DFT results

Within r²SCAN, Dion–Jacobson RbLaNb2O7 (space group Imma) is found to have an electron mass (along a) of 0.40 m_e and an electron mass (along c) of 0.45 m_e.
Within r²SCAN, CsAg2HfF8 (space group C2/m) is found to have an electron mass (at 16° from the normal to the ab plane) of 8.8 m_e, an electron mass (along b) of 17 m_e and an electron mass (at 16° from a) of 33 m_e.
Within r²SCAN+SOC, TlH2AsO4 (space group Fdd2) is found to have a valence spin splitting of 5 meV and a conduction spin splitting of 3 meV.
Within r²SCAN shifted to the HSE06 gap, phosgenite (Pb2(CO3)Cl2) is found to have an onset of direct absorption at 1 per μm of 4.70 eV, a calculated onset above band gap of 0.37 eV, an onset of direct absorption at 10 per μm of 4.98 eV, a direct absorption at 589 nm of 0.00 per μm and an efficiency of an ideal solar cell 0.5 μm thick by direct absorption of 0.0 %.
Within r²SCAN, rhombohedral LaZr3F15 (space group R3m) is found to have a quadrupole coupling size (Zr) of 44.6 MHz and a highest NQR line (Zr) of 12.2 MHz.
tetragonal Sc3Au2Ga (space group P4/mmm) was studied in r²SCAN, where its states at Fermi level with spin-orbit coupling equals 0.56 per eV per atom.
Within r²SCAN, rhombohedral Na4CePu3S8 (space group R-3m) is found to have an energy above hull of 0.0 meV/atom, a cohesive energy of 4.58 eV/atom and a density of 5.26 g/cm³.
monoclinic NaAlP2O7 (space group P21/c) was studied in r²SCAN, where its energy above hull equals 0.0 meV/atom, its cohesive energy equals 5.53 eV/atom and its density equals 3.10 g/cm³. In the lab, NaAlP2O7 (phase not stated) shows a density of 3.103 g/cm³ (monoclinic, X-ray density).
Within r²SCAN, rhombohedral Li3CeSe3 (space group R-3) is found to have an electrons per atom (filled shells, Ce 5d) of 1.8, an electrons per atom (filled shells, Ce 4f) of 1.2, a band centre from the valence band top (filled shells, Ce 4f) of -0.22 eV, an electrons per atom (filled shells, Se 4p) of 5.0 and a band centre from the valence band top (filled shells, Se 4p) of -2.70 eV.
monoclinic TlAc2PuO8 (space group P2/m) was studied in r²SCAN, where its distance to the next valence band of its spin equals 0.12 eV.
orthorhombic Zr3Pt (space group Cmcm) was studied in r²SCAN, where its width of hyperbolic range equals 0.00 eV and its mean interband ε2 from 800 to 2500 nm equals 50.
trigonal CdMnSe2 (space group P3m1) was studied in HSE06, where its calculated band gap equals 2.3 eV.